DFT results

compound, space group, system, method, remark, result
HAlSO, -, sheet, HSE06@PBE, -, electron affinity 1.78 eV
In₅P₄Sb, I4̄, "V_In⁰ defect (next to 4 P), 30-atom cell", PBE+D3(BJ), -, calculated widest gap near the Fermi level 0.528 eV; calculated gap between filled and empty levels 0.000 eV
AlGa₂N₃, P3m1, "(112̄0) face, 8.0 Å film", RPBE, -, ionization energy 5.43 eV
YPb2VO6, Amm2, "(010) surface, 6.2 Å film", PBEsol, -, ionization energy 5.12 eV
Se₄Te₂Ti₃, P3̄m1, "Sb_Te defect, 1 in 8", PBE+D3(BJ), -, substitution energy 0.88 eV
MoN₂Zr, P6̄m2, "Mo_Zr⁰ defect, 32-atom cell", PBEsol, -, density of states within about 0.4 eV of the Fermi level 0.448 states/eV per atom
Hf₂S₃Se₃Zr, Cm, "nanosheet, 2 layers", LDA, -, electron affinity 5.48 eV
La2LuAlO6, C2/m, -, PBEsol, -, energy of formation -3.46 eV/atom
titanium dioxide(B), C2/m, "(100) face, 17.5 Å film", PBEsol, -, mean distance to the nearest neighbour 1.843 Å; distance between the film's outermost nuclei 15.92 Å; shortest distance between two atoms 1.731 Å
Co₄Cu₅NiPt₂, Pmm2, -, r2SCAN, doubtful: it includes the strain energy of another functional's geometry, energy of mixing from Co4Ni3Cu5 and Co4Pt3Cu5 in the Pmm2 structure -11.10 meV/atom
chalcopyrite BeSnAs2, I-42d, "(110) surface, 15.8 Å film", PBEsol, -, surface energy 0.85 J/m2
CN₅Ti₆, P1̄, "V_Ti⁰ defect (next to 2 C and 4 N), 24-atom cell", r2SCAN, -, mean outward shift of the defect site's first shell of neighbours 0.073 Å; largest shift of a host atom 0.094 Å